Computed values

Hf(CH$_{3}$O)$_{2}$Cl$_{2}$ + CH$_{3}$OH → Hf(CH$_{3}$O)$_{3}$Cl + HCl (gas-phase protonolysis) was studied in transition-state theory with Eckart tunneling on ωB97M-V//ωB97X-D3(BJ) (remark: this method missed its lab check on rates), where its log10 of the reaction probability per collision (100 °C, high-pressure limit) equals -6.8, its log10 of the reaction probability per collision (200 °C, high-pressure limit) equals -6.5, its log10 of the reaction probability per collision (300 °C, high-pressure limit) equals -6.3 and its log10 of the reaction probability per collision (400 °C, high-pressure limit) equals -6.2.

Within transition-state theory with Eckart tunneling on ωB97M-V//ωB97X-D3(BJ), WF$_{5}$I + HI → WF$_{4}$I$_{2}$ + HF (gas-phase protonolysis) (remark: this method missed its lab check on rates; part of the path wasn't followed, so the barrier may be higher) is found to have a log10 of the reaction probability per collision (100 °C, high-pressure limit) of -19.1, a log10 of the reaction probability per collision (200 °C, high-pressure limit) of -16.0, a log10 of the reaction probability per collision (300 °C, high-pressure limit) of -13.9 and a log10 of the reaction probability per collision (400 °C, high-pressure limit) of -12.4.

Within transition-state theory with Eckart tunneling on ωB97M-V//ωB97X-D3(BJ), the vapor-phase ligand metathesis of Sn(CH$_{3}$)$_{4}$ with Si$_{2}$H$_{6}$ giving SnH(CH$_{3}$)$_{3}$ and CH$_{3}$SiH$_{2}$SiH$_{3}$ (remark: not checked against measurements) is found to have a log10 of the reaction probability per collision (100 °C, high-pressure limit) of -39.1, a log10 of the reaction probability per collision (200 °C, high-pressure limit) of -31.8, a log10 of the reaction probability per collision (300 °C, high-pressure limit) of -27.1 and a log10 of the reaction probability per collision (400 °C, high-pressure limit) of -23.8.

the gas-phase oxidative addition Co(CO)2(NO) + HBr → CoHBr(CO)2(NO) was studied in transition-state theory with Eckart tunneling on ωB97M-V//ωB97X-D3(BJ) (remark: this method missed its lab check on rates; spin-contaminated; overstated, as the saddle lies below the reactants; may be far slower at low pressure), where its log10 of the reaction probability per collision (100 °C, high-pressure limit) equals -3.3, its log10 of the reaction probability per collision (200 °C, high-pressure limit) equals -3.5, its log10 of the reaction probability per collision (300 °C, high-pressure limit) equals -3.6 and its log10 of the reaction probability per collision (400 °C, high-pressure limit) equals -3.6.

Within transition-state theory with Eckart tunneling on ωB97M-V//ωB97X-D3(BJ), the formation of Ta((CH$_{3}$)$_{3}$CNH)(N(CH$_{3}$)$_{2}$)3(SiH$_{3}$) from Ta((CH$_{3}$)$_{3}$CN)(N(CH$_{3}$)$_{2}$)3 and SiH$_{4}$ in the gas phase (remark: not checked against measurements; may be far slower at low pressure) is found to have a log10 of the reaction probability per collision (100 °C, high-pressure limit) of -20.7, a log10 of the reaction probability per collision (200 °C, high-pressure limit) of -17.3, a log10 of the reaction probability per collision (300 °C, high-pressure limit) of -15.0 and a log10 of the reaction probability per collision (400 °C, high-pressure limit) of -13.3.

the gas-phase ligand exchange Ti(N(CH3)2)4 + BCl3 → Ti(N(CH3)2)3Cl + BCl2N(CH3)2 was studied in transition-state theory with Eckart tunneling on ωB97M-V//ωB97X-D3(BJ) (remark: not checked against measurements; in ωB97M-V at 300 °C it's limited by collisions, so only an upper bound; overstated, as the saddle lies below the reactants), where its log10 of the reaction probability per collision (100 °C, high-pressure limit) equals 0.0, its log10 of the reaction probability per collision (200 °C, high-pressure limit) equals 0.0, its log10 of the reaction probability per collision (300 °C, high-pressure limit) equals 0.0 and its log10 of the reaction probability per collision (400 °C, high-pressure limit) equals 0.0.

the gas-phase OA reaction Rh(C$_{2}$H$_{4}$)(acac) + CH$_{4}$ ⟶ RhH(C$_{2}$H$_{4}$)(acac)(CH$_{3}$) (acac: acetylacetonate) was studied in transition-state theory with Eckart tunneling on ωB97M-V//ωB97X-D3(BJ) (remark: this method missed its lab check on rates; overstated, as the saddle lies below the reactants; may be far slower at low pressure), where its log10 of the reaction probability per collision (100 °C, high-pressure limit) equals -4.0, its log10 of the reaction probability per collision (200 °C, high-pressure limit) equals -4.0, its log10 of the reaction probability per collision (300 °C, high-pressure limit) equals -4.0 and its log10 of the reaction probability per collision (400 °C, high-pressure limit) equals -4.0.

Within transition-state theory with Eckart tunneling on ωB97M-V//ωB97X-D3(BJ), the gas-phase protolysis Rh(hfac)(CO)2 + (CH3)2NNH2 → Rh(CH3N(CH3)NH)(CO)2 + Hhfac (Hhfac: hexafluoroacetylacetone (enol), hfac: hexafluoroacetylacetonate) (remark: this method missed its lab check on rates; a lower saddle may exist; one step's saddle wasn't found in DFT) is found to have a log10 of the reaction probability per collision (100 °C, high-pressure limit) of -12.3, a log10 of the reaction probability per collision (200 °C, high-pressure limit) of -11.1, a log10 of the reaction probability per collision (300 °C, high-pressure limit) of -10.3 and a log10 of the reaction probability per collision (400 °C, high-pressure limit) of -9.7.

Within transition-state theory with Eckart tunneling on ωB97M-V//ωB97X-D3(BJ), WOCl$_{4}$ + PH$_{3}$ → WO(PH$_{2}$)Cl$_{3}$ + HCl (gas-phase protonolysis) (remark: this method missed its lab check on rates) is found to have a log10 of the reaction probability per collision (100 °C, high-pressure limit) of -14.7, a log10 of the reaction probability per collision (200 °C, high-pressure limit) of -12.5, a log10 of the reaction probability per collision (300 °C, high-pressure limit) of -11.0 and a log10 of the reaction probability per collision (400 °C, high-pressure limit) of -10.0.

SiH$_{2}$Cl$_{2}$ + CH$_{3}$CH$_{2}$OH → SiH$_{2}$ClOCH$_{2}$CH$_{3}$ + HCl (gas-phase protonolysis) was studied in transition-state theory with Eckart tunneling on ωB97M-V//ωB97X-D3(BJ) (remark: this method missed its lab check on rates; part of the path wasn't followed, so the barrier may be higher), where its log10 of the reaction probability per collision (100 °C, high-pressure limit) equals -10.0, its log10 of the reaction probability per collision (200 °C, high-pressure limit) equals -9.1, its log10 of the reaction probability per collision (300 °C, high-pressure limit) equals -8.5 and its log10 of the reaction probability per collision (400 °C, high-pressure limit) equals -8.1.

MoOCl$_{2}$I$_{2}$ + HI → MoOClI$_{3}$ + HCl (gas-phase protonolysis) was studied in transition-state theory with Eckart tunneling on ωB97M-V//ωB97X-D3(BJ) (remark: this method missed its lab check on rates), where its log10 of the reaction probability per collision (100 °C, high-pressure limit) equals -11.6, its log10 of the reaction probability per collision (200 °C, high-pressure limit) equals -10.2, its log10 of the reaction probability per collision (300 °C, high-pressure limit) equals -9.2 and its log10 of the reaction probability per collision (400 °C, high-pressure limit) equals -8.5.

the gas-phase protolysis Cu(acac)2 + (CH3)2NNH2 → Cu(CH3N(CH3)NH)(acac) + Hacac (Hacac: acetylacetone (enol), acac: acetylacetonate) was studied in transition-state theory with Eckart tunneling on ωB97M-V//ωB97X-D3(BJ) (remark: this method missed its lab check on rates), where its log10 of the reaction probability per collision (100 °C, high-pressure limit) equals -12.0, its log10 of the reaction probability per collision (200 °C, high-pressure limit) equals -10.7, its log10 of the reaction probability per collision (300 °C, high-pressure limit) equals -9.9 and its log10 of the reaction probability per collision (400 °C, high-pressure limit) equals -9.2.